With r²SCAN on HSE06 geometries, we obtain for a substitutional tungsten impurity at the hafnium site complexed with a substitutional yttrium impurity at the hafnium site in HfZrO4 (Pc) (polar o-phase, alternating Hf and Zr (001) layers, charge state -1, total spin S = 1, near-C1 point symmetry) a net spin magnetization summed over all Hf sites of 0.03 electrons, a net spin magnetization summed over all O sites of 0.42 electrons, a net spin magnetization summed over all W sites of 1.47 electrons, a net spin magnetization summed over all Y sites of 0.00 electrons and a net spin magnetization summed over all Zr sites of 0.07 electrons.

Calculations on a substitutional tellurium impurity at the oxygen site in monoclinic HfO2 (+1 charge state, spin-1/2, at the O site with 3 Hf neighbors at an average distance of 2.08 Å, near-C1 symmetry) with DD-PBE0 on HSE06 geometries (remark: this charge is never the stable one) yield a net spin magnetization summed over all Hf sites of 0.12 electrons, a net spin magnetization summed over all O sites of 0.42 electrons and a net spin magnetization summed over all Te sites of 0.46 electrons.

Calculations on a silicon-on-hafnium antisite complexed with a substitutional yttrium impurity at the hafnium site in hafnon (HfSiO4) (q = -2, S = 1/2, approximately C1 symmetry) with DD-PBE0 on HSE06 geometries yield a net spin magnetization summed over all Hf sites of 0.01 electrons, a net spin magnetization summed over all O sites of 0.34 electrons, a net spin magnetization summed over all Si sites of 0.65 electrons and a net spin magnetization summed over all Y sites of 0.00 electrons.